Compound, System, Theory, Remark, Energetically favored charge state with the Fermi level at the top of the valence band of amorphous La2O3 [e], Thermodynamically stable charge state for EF at the a-La2O3 CBM [e]
an O vacancy near the interface of amorphous La2O3 on amorphous SiO2, "4.4 Å into the amorphous SiO2 from interface 1, at a site bonded to 2 Si", HSE06, one site in one model; shallow levels aren't counted; includes a wider rearrangement of the stack, 2, 0.00